* interfacial Ru in the Mo(110)/Ti-TiN(111) coincidence interface (Ti-terminated TiN), areal solute density 1/0.98 nm⁻², commensurate 14:13 surface cells, θ = 0.8°, ε(TiN) = 0.2%, -2.7%: DFT (PBEsol) (remark: the same calculation in r2SCAN missed its lab check; an idealized interface, with no sites tried inside the TiN) Rice-Wang change in the work of separation per solute atom (negative if embrittling) (solute on the TiN fracture surface) 0.38 eV